Computed values

With PBEsol on HSE06 geometries, we obtain for Fe substituting for Ge (Fe_Ge) in argutite (GeO₂) (charge 0, spin 1, about D2h symmetry, nucleus: O with 3 Ge at 1.87 to 1.93 Å, 4.31 Å from the atom with the most spin, mean of 2 alike) a ¹⁷O hyperfine coupling (A_xx + A_yy + A_zz)/3 of 0.28 MHz, an anisotropic ¹⁷O hyperfine coupling constant b (A∥ = a + 2b) of 0.29 MHz, a ¹⁷O C_Q of 7.97 MHz and a local spin population from Voronoi analysis of -0.002 electrons.
Calculations on an O atom (bonded to 2 In and 1 Ga; 3.28 Å from the defect) at interstitial H (charge -1; as a hydroxyl; nearest metals Zn at 2.4 Å, In at 2.6 Å, In at 2.7 Å, In at 3.0 Å and In at 3.3 Å) in amorphous In-Ga-Zn oxide (In:Ga:Zn = 4:1:1) with LAK on r2SCAN geometries (remark: such values missed their lab check; a learned potential made the glass; metals trap two of the electrons, and in HSE06 such forms are almost never as stable as charge +1; includes a lasting rearrangement of the glass) yield a C_Q(¹⁷O) of 4.62 MHz.
Calculations on diffusion of the substitutional Ru–Rh-vacancy pair along the Σ3 (111)[11̄0] STGB of CsCl-type RhAl with RPBE (remark: not checked against measurements) yield a migration barrier along [11̄0] of 2.39 eV, a migration barrier along [112̄] of 2.39 eV, a lowest-direction migration energy relative to bulk of -1.37 eV and a migration barrier in the easiest direction minus the bulk's, plus the segregation energy of -1.39 eV.
Calculations on Zn2SnO4 (P4122) with Ta on 6.25% of the Zn sites (1.5×10²¹ cm⁻³) (periodic array of neutral dopants, site beside 6 O, at the undoped r2SCAN lattice, site symmetry 1, no spin-orbit coupling) with LAK on r2SCAN geometries (remark: not checked against measurements; its carriers are neither clearly free nor bound) yield a computed mean energy of the 2nd-lowest spin-majority impurity band within the band gap above the VB edge of 1.88 eV, a computed bottom of the second-lowest majority-spin impurity band in the gap above the valence band edge of 1.53 eV, a computed upper edge of the second-lowest majority-spin in-gap impurity band relative to the VBM of 1.97 eV, a filling of the second-lowest majority-spin dopant-induced band in the gap of 100 %, a Ta site projection of the second-lowest spin-majority in-gap defect band of 9 % and a contribution of the neighbors of Ta to the second-lowest majority-spin impurity band in the gap of 33 %.
With hybrid DFT (HSE06), we obtain for a Si vacancy with added H near the interface of pseudomorphic Si0.75Ge0.25 on Si(001) (3.4 Å into the Si0.75Ge0.25 from interface 1) (remark: one site in one model) a total spin moment in charge state +1 of 0.00 μ_B, a nearest-neighbor distance of the H atom, to Si, charge state +1 of 1.491 Å and a q_IAO(H), charge state +1 of -0.10 e.
Calculations on an O atom (bonded to 2 Ga and 1 Zn at 1.83 to 2.02 Å) in amorphous Ga-Zn oxide (Ga:Zn = 1:5) (defect-free, quenched sample 4) with LAK on r2SCAN geometries (remark: such values missed their lab check; a learned potential made the glass; the sign means little, as η is near 1) yield a C_Q(¹⁷O) of -4.48 MHz.
With r2SCAN + harmonic transition-state theory, we obtain for an N DB with three Ga back bonds near the HfO₂/(0001) GaN interface (1.2 Å into the GaN from interface 2, the N face, (000-1), of GaN against HfO2, total charge 0, reaction: N• + H2 → N-H + H) (remark: one path at one site in one model; the released atom ends up bonded, not free; only H's modes are counted; no tunnelling; not checked against measurements) a forward H/D kinetic isotope effect at 125 °C of 2.8 and a forward H/D kinetic isotope effect at 400 °C of 2.2.
With G0W0@ωB97X-D3(BJ)//ωB97X-D3(BJ), we obtain for gaseous Ge(OAc)2 (name: bis(acetato)germanium) a binding energy of occupied level 13 counted down from the HOMO, degenerate levels counted once of 18.6 eV and a binding energy of occupied level 14 counted down from the HOMO, degenerate levels counted once of 19.5 eV.
With r2SCAN + Landauer transport, we obtain for the (314̄3) twin boundary in WC-type WC (remark: this method missed its lab check on pure metals' clean boundaries) a specific resistance of 10.7 fΩ m², a 1 − T̄ (T̄ = mean electron transmission probability) of 74.5 % and a Landauer–Büttiker conductance per unit area of 0.06954 ×10¹⁵ S/m².
With hybrid DFT (HSE06), we obtain for Zr on Si's site next to interstitial H in α-quartz SiO2 (P3221) (in its lowest form at each charge) (remark: not checked against measurements) a CTL (+1/-1) referenced to the valence band edge, cell volume changed hydrostatically by -1.5% of 4.895 eV, a CTL (+1/-1) referenced to the valence band edge, cell volume changed hydrostatically by +1.5% of 4.862 eV, a defect level E(+1/-1) − E_v, (001) biaxial strain of -2% of 4.913 eV, a defect level E(+1/-1) − E_v, (001) biaxial strain of +2% of 4.856 eV, a (+1/-1) charge transition level above the VBM at -1% strain under uniaxial stress along [100], most favorable defect orientation of 4.892 eV and a (+1/-1) charge transition level above the VBM at +1% strain under uniaxial stress along [100], most favorable defect orientation of 4.865 eV.
Calculations on B substituting for Nb (B_Nb) in ferroelectric LiNbO₃ with r2SCAN with HSE06 band edges yield a lowest stable charge state of -2 e.
Calculations on a complex of Be substituting for B and Be substituting for B (Be_B–Be_B) in h-BN (P6₃/mmc) (at the measured lattice, charge 0, spin 1, about C1 symmetry, nucleus: N with 2 B at 1.46 to 1.47 Å and 1 Be at 1.65 Å, 2.71 Å from the atom with the most spin) with r2SCAN on HSE06 geometries (remark: in a test radical the isotropic part was over 25% off the all-electron value) yield an isotropic part of the nitrogen-14 hyperfine tensor of 16.3 MHz and an axial part b of the ¹⁴N hyperfine interaction (A∥ = a_iso + 2b) of 13.0 MHz.
With PBEsol on r2SCAN geometries, we obtain for the recoil ejection of GaBr from the surface of reconstructed amorphous InGaZnO₄ with OH, then OH replaced by Br at 5.2 per nm² (kick along the outward normal to the group GaBr as a whole with ligands that it shared with its neighbours, which has 4 Ga-O and 1 Br-In bonds to the surface and whose Ga lies 2.33 Å below the highest atom, 1.16 nm² cell at 0 K) (remark: not checked against measurements; a learned potential made the glass) a frozen-geometry removal energy E_rem of neutral GaBr of 9.22 eV.
With DD-PBE0 on HSE06 geometries, we obtain for a complex of C substituting for N and Ge substituting for Al (C_N–Ge_Al) in wurtzite AlN (P6₃mc) (charge -1, spin 1/2, about Cs symmetry, nucleus: Al with 4 N at 1.86 to 1.92 Å, 3.15 Å from the atom with the most spin) (remark: this charge is never the stable one) a ²⁷Al quadrupolar coupling constant of 4.78 MHz and a local spin population from Voronoi analysis of 0.013 electrons.
With LAK on r2SCAN geometries, we obtain for an In atom (neighbours O at 2.05, 2.05, 2.05 and 2.07 Å; nearest metal Ga at 3.16 Å; 4.93 Å from the defect) at an O vacancy with one H 3.1 Å away (charge 0; as H on metal; the missing O was bonded to 1 In and 2 Ga; the metals nearest to the vacant site are Ga at 1.9 Å, Ga at 2.2 Å, In at 2.2 Å, Ga at 2.6 Å and Ga at 3.5 Å) in non-crystalline In-Ga oxide of metal composition In:Ga = 1:1 (remark: a learned potential made the glass; it may ionize in a larger cell; this form is never the stable one in HSE06) a s-projected atomic spin population (PAW sphere) of 0.002 electrons, a p-orbital spin population in the atom's PAW sphere of 0.000 electrons and a n_d↑ − n_d↓ in the atom's PAW sphere of 0.000 electrons.
With HISS, we obtain for W on Hf's site near the interface of monoclinic HfO2(001) on amorphous SiO2 (1.1 Å into the monoclinic HfO2 from interface 2, at a site bonded to 7 O) (remark: one site in one model; shallow levels aren't counted; includes a wider rearrangement of the stack) a stable charge state with the Fermi level at the VBM of monoclinic HfO₂ of 2 e and a most stable charge state with the Fermi level at the conduction-band minimum of monoclinic HfO₂ of -3 e.
Calculations on Ni substituting for In at the In-core 60° perfect dislocation in cubic InP (F4̄3m) (Burgers vector 1/2⟨110⟩, line along ⟨110⟩, glide plane (111), core structure: glide set, with a 5/7 ring and a single period, one defect per 16.7 Å of line) with dielectric-dependent r2SCAN hybrid on r2SCAN geometries (remark: the same calculation in r2SCAN missed its lab check in Si) yield a dislocation binding energy with the Fermi level at the middle of the band gap, positive if attractive, defect charge -1 in the bulk and 0 at the dislocation core of 0.52 eV.
With hybrid DFT (HSE06), we obtain for interstitial H near the interface of SiO2 on GaN(1-100) (2.1 Å into the amorphous SiO2 from interface 1, bonded to 1 O at charge +1, bonded to 1 Ga at charge -1) (remark: one site in one model; the H stays a proton, with its electrons on the stack's own atoms) a total spin moment in charge state 0 of 1 μ_B, a nearest-neighbor distance of the H atom, to O, charge state 0 of 0.965 Å, a q_IAO(H), charge state 0 of 0.39 e and a highest Hirshfeld atomic spin density, on Ga, q = 0 of 0.50 μ_B.
With DD-PBE0 on HSE06 geometries, we obtain for C on O's site next to Mg on Hf's site in HfO2 (Pca21) (charge +1, spin 1/2, on the O site with 3 Hf at a mean 2.10 Å, about C1 symmetry, nucleus: Mg with 6 O at 1.96 to 2.34 Å and 1 C at 2.22 Å, part of the defect, 2.22 Å from the atom with the most spin) (remark: the electron may be partly the host's own; the sign means little, as η is near 1) a ²⁵Mg quadrupolar coupling constant C_Q of -8.33 MHz.
With DFT (r2SCAN), we obtain for sulfur on the germanium site at the undissociated screw dislocation in cubic Ge (Fd3̄m) (Burgers vector 1/2⟨110⟩, line along ⟨110⟩, core structure: glide set, reconstructed with a double period, one defect per 16.1 Å of line) (remark: this method missed its lab check in Si; the clean core has a lower form, which was corrected for) a defect–dislocation interaction energy, attraction counted as positive, Fermi energy 0.05 eV above the valence band edge of 1.39 eV and a defect–dislocation interaction energy, attraction counted as positive, Fermi energy 0.15 eV above the valence band edge of 1.53 eV.
With rev-vdW-DF2, we obtain for surface-bound atomic phosphorus on rhodium (100) (1.7 P atoms/nm², most stable site) a height of P relative to the top atomic plane of the clean surface of 1.28 Å, a shortest P–Rh distance of 2.30 Å and a net Bader charge of P of 0.11 e.
With DFT (r2SCAN), we obtain for an O atom (bonded to 2 In and 1 Ga; 3.76 Å from the defect) (the higher in coupling of 2 such) at interstitial H (charge +1; as a hydroxyl; nearest metals Ga at 2.2 Å, Ga at 2.4 Å, Ga at 2.5 Å, In at 2.9 Å and Ga at 3.3 Å) in non-crystalline In-Ga oxide of metal composition In:Ga = 1:2 (remark: such values missed their lab check; a learned potential made the glass) a C_Q(¹⁷O) of 5.95 MHz and an electric-field-gradient (EFG) asymmetry η of 0.38.
Calculations on an O vacancy with added 2 F near the interface of amorphous Al2O3 on amorphous SiO2 (1.7 Å into the amorphous SiO2 from interface 1) with hybrid DFT (HSE06) (remark: one site in one model; includes a wider rearrangement of the stack; not checked against measurements) yield an E_bind(2 F) referenced to free atoms, positive for binding, q = +1 for both initial and final states of 9.24 eV, an E_bind(2 F) referenced to free atoms, positive for binding, q = 0 for both initial and final states of 10.71 eV, a total detachment energy of 2 F to free atoms, Fermi level at midgap of amorphous Al₂O₃ of 10.71 eV and a passivation energy gain relative to 2 free F atoms (positive = bound), for the Fermi level at E_C in a-Al₂O₃ of 10.71 eV.
Calculations on Co substituting for Al at the Σ3 (112)[1-10] symmetric tilt grain boundary in L12 Al3Sc (0.61 solute atoms per nm²) with RPBE (remark: not checked against measurements) yield a segregation energy at the most favourable site relative to the corresponding bulk Al₃Sc site, negative if bound of -0.24 eV.
Calculations on decomposition of SiHCl₃* to SiHCl₂* + Cl* on Ni/Si-terminated NiSi(111) preloaded with 1.9 (EtCp)/nm² (1.54 nm² cell) with r2SCAN+rVV10//rev-vdW-DF2 (remark: the same calculation in rev-vdW-DF2 missed its lab check on clean surfaces' barriers; the layer rearranges into a higher form than its reference, and a lower one may exist) yield an intrinsic activation energy of the surface step, from the adsorbed reactant of 1.10 eV, a reverse activation barrier from the separately adsorbed products of 2.74 eV and a transition-state level on the energy profile, with the gas-phase reactant as zero of 0.57 eV.
Calculations on an O atom (bonded to 3 Ga; 2.60 Å from the defect) at interstitial H (charge +1; as a hydroxyl; nearest metals Ga at 2.5 Å, Ga at 2.6 Å, Ga at 2.6 Å, Ga at 3.1 Å and Ga at 3.2 Å) in In-Ga-Zn oxide (amorphous, 1:4:1 metal atomic ratio) with DFT (r2SCAN) (remark: not checked against measurements; a learned potential made the glass; without the cell's charged background, about 0.2 eV higher per unit of positive charge; with the core hole its sign may differ) yield an O 1s BE shift (initial state only) vs. mean O BE of the defect-free film of 0.92 eV and an O 1s binding energy shift in the initial-state approximation, relative to the same atom without the defect of 0.04 eV.
With PBEsol + dilute-defect thermodynamics, we obtain for orthorhombic Al₆Re (Cmcm) (0.2 at.% excess Al) (remark: the same calculation in r2SCAN missed its lab check on diffusion in compounds; a lower path may exist; may not be converged with the cell's size) an E_a^eff (V_Re, a axis, 300 °C), formation + migration of 4.18 eV.
With DFT (r2SCAN), we obtain for a complex of Sc substituting for Zr and Si substituting for Zr (Sc_Zr–Si_Zr) in monoclinic ZrO₂ (P2₁/c) (charge -1, C1 symmetry, local vibrational mode: the 3rd highest of 3, mainly a stretch of O-Si) (remark: its lab check passed, but had no case like this) a mode frequency (harmonic) of 856 cm-1 and a harmonic wavenumber for ²⁸Si → ³⁰Si isotopic substitution at the Si atom of the defect of 846 cm-1.
With DD-RSH-CAM, we obtain for Bi substituting for Ga (Bi_Ga) in luzonite-type Ga₃AlAs₄ (an ordered alloy) a most positive stable charge state of 2 e and a lowest stable charge state of 0.00 e.
With RPBE, we obtain for Nb diffusion in bulk Mo (remark: the same calculation in r2SCAN missed its lab check) an E_m of the substitutional Nb–Mo vacancy pair of 1.24 eV.
Calculations on C substituting for As (C_As) in zinc-blende AlAs (F4̄3m) (charge -1, Td symmetry, local vibrational mode: the 3rd highest of 4, mostly of atoms other than the defect's C, degenerate, in a phonon gap) with PBEsol at r2SCAN's lattice (remark: its lab check passed, but had no case like this) yield a harmonic mode frequency ω (64-site supercell, Brillouin zone sampled at one point) of 285 cm-1.
Calculations on an In atom (bonded to 5 O; 3.91 Å from the defect) at interstitial H (charge -1; as H on metal; nearest metals In at 1.8 Å, In at 1.9 Å, In at 3.1 Å, In at 3.3 Å and Ga at 3.4 Å) in In-Ga-Zn oxide (amorphous, 3:1:1 metal atomic ratio) with DFT (r2SCAN) (remark: not checked against measurements; a learned potential made the glass; usually not the lowest form at this charge; without the cell's charged background, about 0.2 eV higher per unit of positive charge; with the core hole its sign may differ) yield an In 1s BE shift (initial state only) vs. mean In BE of the defect-free film of -0.32 eV and an In 1s binding energy shift in the initial-state approximation, relative to the same atom without the defect of -0.27 eV.